[Boltzmann equation in r2SCAN] Cu2P2Th [P-3m1], temperature: 300: mean lattice thermal conductivity at 300 K by the Boltzmann equation in r2SCAN = 8.95 W/(m K), lattice thermal conductivity in r2SCAN at 300 K in the worst direction = 5.37 W/(m K), ratio of the lattice thermal conductivity in r2SCAN at 300 K in the best direction to that in the worst = 2.0, mean width of the phonons, as a share of their frequency, in r2SCAN at 300 K = 0.9 %, share of the lattice thermal conductivity that is tunnelling between modes at 300 K by the Boltzmann equation in r2SCAN = 1 %
[Boltzmann equation in r2SCAN] FePSe [P21/c], temperature: 300: mean lattice thermal conductivity at 300 K by the Boltzmann equation in r2SCAN = 29.69 W/(m K), share of the lattice thermal conductivity that is tunnelling between modes at 300 K by the Boltzmann equation in r2SCAN = 0.0 %
[Boltzmann equation in r2SCAN] CsMoN4Nb [P31c]: mean lattice thermal conductivity at 300 K by the Boltzmann equation in r2SCAN = 1.99 W/(m K), ratio of the best direction's lattice thermal conductivity to the worst's at 300 K by the Boltzmann equation in r2SCAN = 1.75, lattice thermal conductivity in its worst direction at 300 K by the Boltzmann equation in r2SCAN = 1.60 W/(m K)
[Boltzmann equation in r2SCAN] BiDy3Ge3S12 [R3c], temperature: 300: mean lattice thermal conductivity at 300 K by the Boltzmann equation in r2SCAN = 0.43 W/(m K), lattice thermal conductivity in its worst direction at 300 K by the Boltzmann equation in r2SCAN = 0.35 W/(m K), ratio of the best direction's lattice thermal conductivity to the worst's at 300 K by the Boltzmann equation in r2SCAN = 1.68, mean width of the phonons, as a share of their frequency, in r2SCAN at 300 K = 4.3 %, share of the lattice thermal conductivity that is tunnelling between modes in r2SCAN at 300 K = 52 %
[Boltzmann equation in r2SCAN] Ga2GeO5 [C2/m], temperature: 300: mean lattice thermal conductivity at 300 K by the Boltzmann equation in r2SCAN = 14.07 W/(m K)
[Boltzmann equation in r2SCAN] MgNb2O4 [Imm2], temperature: 300: mean lattice thermal conductivity at 300 K by the Boltzmann equation in r2SCAN = 25.97 W/(m K)
[Boltzmann equation in r2SCAN+rVV10] LaLuO2Te [P4/nmm], temperature: 300: mean lattice thermal conductivity at 300 K by the Boltzmann equation in r2SCAN = 4.60 W/(m K)
[Boltzmann equation in r2SCAN] Dy2OS2 [Pnma], temperature: 300, grain: 5: mean lattice thermal conductivity at 300 K by the Boltzmann equation in r2SCAN = 4.36 W/(m K), lattice thermal conductivity in its worst direction at 300 K by the Boltzmann equation in r2SCAN = 2.31 W/(m K), ratio of the best direction's lattice thermal conductivity to the worst's at 300 K by the Boltzmann equation in r2SCAN = 3.03, mean width of the phonons, as a share of their frequency, at 300 K by the Boltzmann equation in r2SCAN = 1.5 %, share of the lattice thermal conductivity that is tunnelling between modes at 300 K by the Boltzmann equation in r2SCAN = 3 %, mean lattice thermal conductivity in grains of 5 nm at 300 K by the Boltzmann equation in r2SCAN = 1.02 W/(m K)
[Boltzmann equation in r2SCAN] Al2BaGe2O8 [P-31c], temperature: 300: mean lattice thermal conductivity at 300 K by the Boltzmann equation in r2SCAN = 3.70 W/(m K), lattice thermal conductivity in r2SCAN at 300 K in the worst direction = 1.75 W/(m K), ratio of the lattice thermal conductivity in r2SCAN at 300 K in the best direction to that in the worst = 2.7, mean width of the phonons, as a share of their frequency, in r2SCAN at 300 K = 2.1 %, share of the lattice thermal conductivity that is tunnelling between modes at 300 K by the Boltzmann equation in r2SCAN = 9 %
[Boltzmann equation in r2SCAN] 3R-CuO2Rh, temperature: 300: mean lattice thermal conductivity at 300 K by the Boltzmann equation in r2SCAN = 78.78 W/(m K), lattice thermal conductivity in r2SCAN at 300 K in the worst direction = 77.50 W/(m K), ratio of the best direction's lattice thermal conductivity to the worst's at 300 K by the Boltzmann equation in r2SCAN = 1.02, mean width of the phonons, as a share of their frequency, at 300 K by the Boltzmann equation in r2SCAN = 0.5 %, share of the lattice thermal conductivity that is tunnelling between modes at 300 K by the Boltzmann equation in r2SCAN = 0.0 %
[Boltzmann equation in r2SCAN] double perovskite lanthanum zinc titanate, temperature: 300, grain: 20: mean lattice thermal conductivity at 300 K by the Boltzmann equation in r2SCAN = 3.25 W/(m K), lattice thermal conductivity in its worst direction at 300 K by the Boltzmann equation in r2SCAN = 2.66 W/(m K), ratio of the best direction's lattice thermal conductivity to the worst's at 300 K by the Boltzmann equation in r2SCAN = 1.40, mean width of the phonons, as a share of their frequency, at 300 K by the Boltzmann equation in r2SCAN = 3.9 %, share of the lattice thermal conductivity that is tunnelling between modes at 300 K by the Boltzmann equation in r2SCAN = 16 %, lattice thermal conductivity in r2SCAN at 300 K in grains of 20 nm = 1.7 W/(m K)
[Boltzmann equation in r2SCAN+rVV10] PtSe4Zr [R-3m], temperature: 300: mean lattice thermal conductivity at 300 K by the Boltzmann equation in r2SCAN = 21.44 W/(m K), lattice thermal conductivity in its worst direction at 300 K by the Boltzmann equation in r2SCAN = 1.48 W/(m K), share of the lattice thermal conductivity that is tunnelling between modes at 300 K by the Boltzmann equation in r2SCAN = 1 %
[Boltzmann equation in r2SCAN+rVV10] cesium triiodide [Pnma], temperature: 300: mean lattice thermal conductivity at 300 K by the Boltzmann equation in r2SCAN = 0.23 W/(m K)
[Boltzmann equation in r2SCAN+rVV10] Br4CMgY2 [P-3m1], temperature: 300: mean lattice thermal conductivity at 300 K by the Boltzmann equation in r2SCAN = 5.41 W/(m K), ratio of the lattice thermal conductivity in r2SCAN with dispersion forces at 300 K in the best direction to that in the worst = 13.4, mean width of the phonons, as a share of their frequency, in r2SCAN with dispersion forces at 300 K = 2.0 %